First-principles data

cubic Mg3Y [Pm-3m]
functional: PBEsol
bulk modulus: 42 GPa

trigonal BeHSbSr [P3m1]
functional: PBEsol
volume: 18.4 Å³ per atom

trigonal Mo2S7SeW2 [P3m1]
functional: r²SCAN+D3(BJ)
formation energy: -0.99 eV per atom

rhombohedral Al3As2InSb2 [R3m]
functional: PET-OMAD-S (machine-learned potential)
formation energy: -0.20 eV per atom